Simulation summary

Compound, Space group, Method, Result
tetragonal NbPt12Y3, "P4/mmm, #123", DFT (r2SCAN), Y 4d orbital occupancy per atom 2.2; barycentre of the filled part of the Y 4d band referenced to the Fermi energy -3.43 eV; Nb 4d orbital occupancy per atom 4.0; barycentre of the filled part of the Nb 4d band referenced to the Fermi energy -3.91 eV; Pt 5d orbital occupancy per atom 9.0; barycentre of the filled part of the Pt 5d band referenced to the Fermi energy -3.27 eV
monoclinic Nb3Ta2, "C2/m, #12", DFT (r2SCAN), Ta 5d orbital occupancy per atom 3.9; barycentre of the filled part of the Ta 5d band referenced to the Fermi energy -1.70 eV; Nb 4d orbital occupancy per atom 4.3; barycentre of the filled part of the Nb 4d band referenced to the Fermi energy -1.66 eV
monoclinic LuO9P3, "Cc, #9", DFT (r2SCAN), Lu 5d orbital occupancy per atom 1.1; band center ε_5d − E_VBM of occupied Lu states -3.48 eV; Lu 4f orbital occupancy per atom 14; band center ε_4f − E_VBM of occupied Lu states -1.15 eV; P 3p orbital occupancy per atom 1.1; band center ε_3p − E_VBM of occupied P states -5.77 eV
hexagonal S2Sn, "P63/mmc, #194", r²SCAN+rVV10, Sn 5s orbital occupancy per atom 1.2; band center ε_5s − E_VBM of occupied Sn states -7.42 eV; Sn 5p orbital occupancy per atom 2.0; S 3p orbital occupancy per atom 4.5; band center ε_3p − E_VBM of occupied S states -1.78 eV
YMgInGe2, P3m1, DFT (r2SCAN), Ge 4s orbital occupancy per atom 1.4; barycentre of the filled part of the Ge 4s band referenced to the Fermi energy -9.00 eV; Ge 4p orbital occupancy per atom 3.5; barycentre of the filled part of the Ge 4p band referenced to the Fermi energy -2.80 eV
CSc2Sn MAX phase, -, DFT (r2SCAN), Sc 3d orbital occupancy per atom 1.7; Sn 5s orbital occupancy per atom 1.5; barycentre of the filled part of the Sn 5s band referenced to the Fermi energy -7.11 eV; Sn 5p orbital occupancy per atom 2.9; barycentre of the filled part of the Sn 5p band referenced to the Fermi energy -2.39 eV; C 2p orbital occupancy per atom 3.5
monoclinic F3HHg, "P21/c, #14", DFT (r2SCAN), Hg 5d orbital occupancy per atom 9.9; band center ε_5d − E_VBM of occupied Hg states -3.45 eV; H 1s orbital occupancy per atom 0.3; band center ε_1s − E_VBM of occupied H states -6.41 eV; F 2p orbital occupancy per atom 5.7; band center ε_2p − E_VBM of occupied F states -2.48 eV
trigonal I7Nb3Te, "P3m1, #156", r²SCAN+rVV10, Nb 4d orbital occupancy per atom 4.2; band center ε_4d − E_VBM of occupied Nb states -2.06 eV; Te 5s orbital occupancy per atom 1.8; band center ε_5s − E_VBM of occupied Te states -10.84 eV; Te 5p orbital occupancy per atom 4.1; band center ε_5p − E_VBM of occupied Te states -2.44 eV